{"compound": "glassy InGaZnO4", "system": "In atom (bonded to 6 O; 3.95 Å from the defect) at interstitial H (charge -1; as H on metal; nearest metals Zn at 1.6 Å, Zn at 1.7 Å, In at 3.2 Å, In at 3.2 Å and Ga at 3.3 Å)", "method": "r²SCAN", "remark": "not checked against measurements; a learned potential made the glass; usually not the lowest form at this charge; without the cell's charged background, about 0.2 eV higher per unit of positive charge; with the core hole its sign may differ", "initial-state In 1s binding energy relative to the average for indium in the defect-free film [eV]": -0.10, "ΔE_B(In 1s, initial state) with respect to the same site in the defect-free cell [eV]": 0.11}
{"compound": "amorphous In-Ga-Zn oxide (In:Ga:Zn = 3:1:2)", "system": "In atom (with a share of the trapped electrons; neighbours O at 2.11, 2.19, 2.27 and 2.34 Å; nearest metal Zn at 2.88 Å; 1.99 Å from the defect) at an O vacancy (charge 0; the missing O was bonded to 2 In and 2 Zn; nearest metals Zn at 1.7 Å, In at 2.0 Å, Zn at 2.3 Å, In at 2.5 Å and In at 3.2 Å)", "method": "r²SCAN", "remark": "not checked against measurements; a learned potential made the glass; it may ionize in a larger cell; with the core hole its sign may differ", "initial-state In 1s binding energy relative to the average for indium in the defect-free film [eV]": 0.27, "ΔE_B(In 1s, initial state) with respect to the same site in the defect-free cell [eV]": 0.26}
{"compound": "amorphous multicomponent oxide with In, Ga and Zn cations in a mole ratio of 10:1:1", "system": "In atom (bonded to 6 O; 3.53 Å from the defect) at interstitial H (charge +1; as a hydroxyl; nearest metals In at 2.5 Å, In at 2.6 Å, Zn at 2.8 Å, In at 3.1 Å and Ga at 3.3 Å)", "method": "r²SCAN", "remark": "not checked against measurements; a learned potential made the glass; without the cell's charged background, about 0.2 eV higher per unit of positive charge; with the core hole its sign may differ", "initial-state In 1s binding energy relative to the average for indium in the defect-free film [eV]": -0.03, "ΔE_B(In 1s, initial state) with respect to the same site in the defect-free cell [eV]": 0.14}
{"compound": "amorphous In-Ga-Zn oxide (In:Ga:Zn = 5:1:3)", "system": "In atom (bonded to 4 O; to 5 O without the defect; 2.56 Å from the defect) at an O vacancy holding two H (charge 0; as two H on metals; the missing O was bonded to 3 In and 1 Zn; nearest metals In at 1.9 Å, In at 2.5 Å, In at 2.5 Å, Zn at 2.6 Å and In at 3.6 Å)", "method": "r²SCAN", "remark": "not checked against measurements; a learned potential made the glass; with the core hole its sign may differ", "initial-state In 1s binding energy relative to the average for indium in the defect-free film [eV]": 0.47, "ΔE_B(In 1s, initial state) with respect to the same site in the defect-free cell [eV]": 0.27}
{"compound": "amorphous multicomponent oxide with In, Ga and Zn cations in a mole ratio of 4:2:3", "system": "In atom (bonded to 5 O; to 6 O without the defect; 2.52 Å from the defect) at an O vacancy (charge +2; the missing O was bonded to 2 In, 1 Ga and 1 Zn; nearest metals Ga at 2.1 Å, In at 2.4 Å, In at 2.5 Å, Zn at 2.7 Å and In at 3.0 Å)", "method": "r²SCAN", "remark": "not checked against measurements; a learned potential made the glass; without the cell's charged background, about 0.2 eV higher per unit of positive charge; with the core hole its sign may differ", "initial-state In 1s binding energy relative to the average for indium in the defect-free film [eV]": 0.22, "ΔE_B(In 1s, initial state) with respect to the same site in the defect-free cell [eV]": 0.12}
{"compound": "amorphous multicomponent oxide with In, Ga and Zn cations in a mole ratio of 1:1:2", "system": "In atom (bonded to 5 O and 1 H; to 5 O without the defect; 2.06 Å from the defect) at an O vacancy holding one H (charge -1; as H on metal; the missing O was bonded to 1 In, 1 Ga and 2 Zn; nearest metals Zn at 2.0 Å, Ga at 2.0 Å, In at 2.1 Å, Zn at 2.3 Å and Zn at 3.4 Å)", "method": "r²SCAN", "remark": "not checked against measurements; a learned potential made the glass; it may ionize in a larger cell; metals trap two of the electrons, and in HSE06 such forms are almost never as stable as charge +1; without the cell's charged background, about 0.2 eV higher per unit of positive charge; with the core hole its sign may differ", "initial-state In 1s binding energy relative to the average for indium in the defect-free film [eV]": 0.20, "ΔE_B(In 1s, initial state) with respect to the same site in the defect-free cell [eV]": 0.14}
{"compound": "amorphous multicomponent oxide with In, Ga and Zn cations in a mole ratio of 1:1:4", "system": "In atom (neighbours O at 1.97, 2.11, 2.12, 2.23 and 2.26 Å; nearest metal Zn at 3.07 Å), defect-free, quenched sample 1", "method": "r²SCAN", "remark": "not checked against measurements; a learned potential made the glass", "initial-state In 1s binding energy relative to the average for indium in the defect-free film [eV]": -0.37}
{"compound": "amorphous multicomponent oxide with In, Ga and Zn cations in a mole ratio of 2:1:1", "system": "In atom (with a share of the trapped electrons; neighbours O at 2.15 and 2.55 Å; H at 2.34 Å; nearest metal Zn at 2.95 Å; 2.34 Å from the defect) at an O vacancy holding one H (charge -1; as H on metal; the missing O was bonded to 1 In, 1 Ga and 1 Zn; nearest metals In at 2.2 Å, In at 2.6 Å, Ga at 3.3 Å, Zn at 3.6 Å and Ga at 3.8 Å)", "method": "r²SCAN", "remark": "not checked against measurements; a learned potential made the glass; it may ionize in a larger cell; metals trap two of the electrons, and in HSE06 such forms are almost never as stable as charge +1; includes a lasting rearrangement of the glass; without the cell's charged background, about 0.2 eV higher per unit of positive charge; with the core hole its sign may differ", "initial-state In 1s binding energy relative to the average for indium in the defect-free film [eV]": 0.03, "ΔE_B(In 1s, initial state) with respect to the same site in the defect-free cell [eV]": 0.54}
{"compound": "amorphous In-Zn-O with In:Zn = 2:1", "system": "In atom (bonded to 5 O; 3.84 Å from the defect) at interstitial H (charge -1; as H on metal; nearest metals In at 1.9 Å, In at 2.1 Å, In at 3.6 Å, In at 3.7 Å and In at 3.8 Å)", "method": "r²SCAN", "remark": "not checked against measurements; a learned potential made the glass; usually not the lowest form at this charge; without the cell's charged background, about 0.2 eV higher per unit of positive charge; with the core hole its sign may differ", "initial-state In 1s binding energy relative to the average for indium in the defect-free film [eV]": -0.56, "ΔE_B(In 1s, initial state) with respect to the same site in the defect-free cell [eV]": -0.04}
{"compound": "amorphous In-Ga-O with In:Ga = 2:1", "system": "In atom (bonded to 5 O; 2.75 Å from the defect) at interstitial H (charge -1; as a hydroxyl; nearest metals Ga at 2.4 Å, In at 2.7 Å, In at 2.8 Å, In at 2.8 Å and In at 3.2 Å)", "method": "r²SCAN", "remark": "not checked against measurements; a learned potential made the glass; it may ionize in a larger cell; metals trap two of the electrons, and in HSE06 such forms are almost never as stable as charge +1; without the cell's charged background, about 0.2 eV higher per unit of positive charge; with the core hole its sign may differ", "initial-state In 1s binding energy relative to the average for indium in the defect-free film [eV]": 0.16, "ΔE_B(In 1s, initial state) with respect to the same site in the defect-free cell [eV]": 0.08}
{"compound": "amorphous In-Zn-O with In:Zn = 1:1", "system": "In atom (bonded to 6 O; to 5 O without the defect; 2.80 Å from the defect) at interstitial H (charge -1; as a hydroxyl; nearest metals Zn at 2.7 Å, In at 2.7 Å, In at 2.8 Å, Zn at 2.8 Å and In at 3.0 Å)", "method": "r²SCAN", "remark": "not checked against measurements; a learned potential made the glass; it may ionize in a larger cell; metals trap two of the electrons, and in HSE06 such forms are almost never as stable as charge +1; includes a lasting rearrangement of the glass; without the cell's charged background, about 0.2 eV higher per unit of positive charge; with the core hole its sign may differ", "initial-state In 1s binding energy relative to the average for indium in the defect-free film [eV]": -0.14, "ΔE_B(In 1s, initial state) with respect to the same site in the defect-free cell [eV]": 0.00}
{"compound": "amorphous multicomponent oxide with In, Ga and Zn cations in a mole ratio of 2:3:1", "system": "In atom (bonded to 6 O; 3.97 Å from the defect) at interstitial H (charge +1; as a hydroxyl; nearest metals Ga at 2.4 Å, Zn at 2.8 Å, In at 2.8 Å, In at 3.4 Å and In at 3.5 Å)", "method": "r²SCAN", "remark": "not checked against measurements; a learned potential made the glass; without the cell's charged background, about 0.2 eV higher per unit of positive charge; with the core hole its sign may differ", "initial-state In 1s binding energy relative to the average for indium in the defect-free film [eV]": 0.08, "ΔE_B(In 1s, initial state) with respect to the same site in the defect-free cell [eV]": 0.17}
{"compound": "amorphous In-Ga-Zn oxide (In:Ga:Zn = 3:1:1)", "system": "In atom (bonded to 6 O; 2.71 Å from the defect) at interstitial H (charge +1; as a hydroxyl; nearest metals In at 2.6 Å, In at 2.7 Å, In at 2.8 Å, Ga at 2.8 Å and In at 3.0 Å)", "method": "r²SCAN", "remark": "not checked against measurements; a learned potential made the glass; without the cell's charged background, about 0.2 eV higher per unit of positive charge; with the core hole its sign may differ", "initial-state In 1s binding energy relative to the average for indium in the defect-free film [eV]": 0.07, "ΔE_B(In 1s, initial state) with respect to the same site in the defect-free cell [eV]": 0.35}
{"compound": "amorphous In-Ga-Zn oxide (In:Ga:Zn = 2:1:2)", "system": "In atom (bonded to 4 O; to 5 O without the defect; 2.44 Å from the defect) at an O vacancy (charge +2; the missing O was bonded to 2 In, 1 Ga and 1 Zn; nearest metals Ga at 2.1 Å, Zn at 2.4 Å, In at 2.4 Å, In at 2.6 Å and Ga at 3.2 Å)", "method": "r²SCAN", "remark": "not checked against measurements; a learned potential made the glass; without the cell's charged background, about 0.2 eV higher per unit of positive charge; with the core hole its sign may differ", "initial-state In 1s binding energy relative to the average for indium in the defect-free film [eV]": 0.58, "ΔE_B(In 1s, initial state) with respect to the same site in the defect-free cell [eV]": 0.49}
{"compound": "amorphous In-Zn-O with In:Zn = 1:3", "system": "In atom (bonded to 5 O; 3.88 Å from the defect) at an O vacancy holding one H (charge -1; as H on metal; the missing O was bonded to 1 In and 3 Zn; nearest metals In at 1.4 Å, Zn at 1.8 Å, Zn at 2.1 Å, Zn at 2.7 Å and Zn at 3.3 Å)", "method": "r²SCAN", "remark": "not checked against measurements; a learned potential made the glass; it may ionize in a larger cell; metals trap two of the electrons, and in HSE06 such forms are almost never as stable as charge +1; without the cell's charged background, about 0.2 eV higher per unit of positive charge; with the core hole its sign may differ", "initial-state In 1s binding energy relative to the average for indium in the defect-free film [eV]": 0.32, "ΔE_B(In 1s, initial state) with respect to the same site in the defect-free cell [eV]": 0.03}